Computed values

DFT-PBE gives orthorhombic Au<sub>2</sub>Cu<sub>2</sub>Sr<sub>3</sub> (Immm, no. 71) an enthalpy of formation of -0.5 eV atom⁻¹. Our DFT code (r²SCAN) gives CuGaO<sub>2</sub> with Mg impurities at 10^19.65 cm⁻³, obtained under growth conditions of T = 600 °C, anion share 0.67 and Cu share 1 (remark: an upper limit) a base-10 logarithm of the compensating charge per cubic centimeter of 12. DFT-PBEsol gives ⅔ H + ⅓ N on diamond (111) at −0.5% strain an energy change upon grafting of 0.185 eV per site. VASP (PBEsol with hybrid band edges) gives boron-doped silicon grown at 1200 °C with a dopant concentration of 10^20.4 cm⁻³ a decimal logarithm of the hole number density per cubic centimetre of 20.40, an acceptor depth of 0.0274 eV and a supersaturation Δμ of 0.274 eV.